First-principles data

According to r2SCAN+rVV10, Tl2CuF4 (Cmce) (remark: the magnetic order is undecided) has a largest atomic moment of 0.76 μB, a magnetisation of 0.10 T and a lead of parallel spins over the best other order of 0.0 meV per magnetic atom.